Calculated properties

clean (111) surface of palladium, surface Pd atom (bonded to 9 Pd, and to Hf of the adsorbate; level with the adsorbate-free surface's top heavy atom; one of 2 alike) beside intact adsorbed Hf(NMe2)4, coverage 0.95 per nm²
functional: RPBE ΔSCF on r2SCAN+rVV10 geometries
remark: its lab check passed, but had no case like this
Pd 3d5/2 core-level binding energy relative to E_F (calibrated against one experimental peak): 335.28 eV
ΔBE(Pd 3d5/2) vs. the substrate peak: 0.20 eV